Calculated properties

formula  symmetry  case  method  net magnetization [Bohr magnetons per atom]
VInSbF₆  P3  all spins aligned parallel  LDA  0.33
Fe₇InCN  P4/nmm  -  r2SCAN  1.66